Computed values

- lanthanum copper oxysulfide(1 0 2) slab [P4/nmm], top layer CuO, then LaS, from the bulk band edges: r2SCAN electron affinity 1.9 eV
- C2H7N4NaO2 [Pnma], (011) surface, ending in H over H3N, from the bulk band edges: HSE06 electron affinity 0.5 eV
- CsCu₅Se₃(0 0 1) slab [Pmma], top layer Cs, then 2 Se, from the bulk band edges: r2SCAN electron affinity 1.8 eV
- dialuminium titanium pentaoxide(0 1 0) slab [Cmc2₁], top layer O, then O and Ti, from the bulk band edges: r2SCAN electron affinity 4.9 eV
- palmierite-type Ba₃Nb₂O₈(011̄5) slab [R3̄m], top layer O, then 2 O, from the bulk band edges: HSE06 electron affinity 1.1 eV
- Ca2FeO3Cl [P4/nmm], (102) surface, ending in half a plane of Cl over O, Fe, Ca, O, O, Cl, Ca, Ca, half a plane of Cl and O, from the bulk band edges: r2SCAN+U electron affinity 3.1 eV
- ThGeO4 [I41/a], (101) surface, ending in O over Ge, from the bulk band edges: r2SCAN electron affinity 2.8 eV
- Sr₃CaRhO₆(022̄1) slab [R3̄c], top layer O, then SrCaO (out of SrCaO₂) and O, from the bulk band edges: HSE06 electron affinity 2.7 eV
- LaCrSe₃(1 0 1) slab [Pnma], top layer Se, then La, from the bulk band edges: r2SCAN electron affinity 4.7 eV
- SrVO₂(PO₄) [P2₁/c], (0 1 0) slab, top layer O, then Sr, O and O, from the bulk band edges: HSE06 electron affinity 3.7 eV
- Mn₂GeS₄(1 1 0) slab [Pnma], top layer a half layer of Mn, then 2 S, GeS₂, Mn, a half layer of Mn and Mn, from the bulk band edges: HSE06 electron affinity 2.4 eV
- K₂Na₃SiP₃(1 0 0) slab [Pnma], top layer K, then Na, from the bulk band edges: HSE06 electron affinity 1.3 eV
- Cs₂Te₂(1 0 0) slab [Pbam], top layer Cs, then Te, from the bulk band edges: HSE06 electron affinity 0.8 eV
- MnTi₂S₆(0001) slab [P3̄m1], top layer S, then Ti, S, S and Mn, from the bulk band edges: r2SCAN+rVV10 electron affinity 5.9 eV
- orthorhombic caesium calcium iodide(0 1 0) slab [Pnma], top layer a half layer of CsI, then I, from the bulk band edges: r2SCAN+rVV10 electron affinity 1.5 eV
- antifluorite K2PtCl6 [Fm-3m], (111) surface, ending in KCl3 over Pt, from the bulk band edges: HSE06 electron affinity 4.7 eV